{"formula": "amorphous phase of AlN", "case": "reaction Al-N + H2S → Al-SH + H-N of one molecule with one Al-N bond, at one 1.81 Å bond picked for a low transition state and for a low product, with the attacked Al bonded to 4 N, and the leaving N to 4 Al at angles of 86°, 109° and 126° to the bond", "xc": "rev-vdW-DF2 on r²SCAN+rVV10 geometries", "remark": "not checked against measurements; a learned potential made the glass; other bonds change too; the search is unsure in glasses with a metal", "energy of the molecule beside the bond before it reacts (relative to the free gas and the empty glass) [eV]": 1.25}